Simulation summary

SnMnRu2 (P4/mmm); DFT-r2SCAN; distance between the nearest ruthenium and manganese atoms: 2.69 Å; distance between the nearest ruthenium and tin atoms: 2.69 Å
Fe4KCsS6 (Amm2); DFT-r2SCAN; distance between the nearest iron and sulfur atoms: 2.21 Å; distance between the nearest potassium and sulfur atoms: 3.46 Å; distance between the nearest cesium and sulfur atoms: 3.58 Å